First-principles data

r2SCAN gives monoclinic Al4 Ir2 La3 (No. 12) a spectral width of the hyperbolic regime of 0.00 eV and an average imaginary part of the interband relative permittivity (800–2500 nm) of 37. r²SCAN+U predicts that triclinic O3 V1 Zn1 (No. 2) has an on-site magnetic moment m_V of 0.74 Bohr magnetons. r2SCAN predicts that the 193Ir Mössbauer resonance in orthorhombic Co1 Ir3 (No. 47) has a site-averaged isomer shift δ_IS (rel. to Ir metal) of 0.39 mm/s. r²SCAN+U gives monoclinic Ac2 Li1 Mo1 O6 (No. 14) an effective electron mass in the b direction of 1.8 m_0, a m_e* (8° from [10−1]) of 5.1 m_0 and an effective electron mass at 27° to the a* axis of 11 m_0.